DFT results

## Pt4WMo [C2/m]
EAM (force field) results
excess enthalpy over a mechanical mixture of Immm WPt2 and Immm MoPt2: -0.122 meV/atom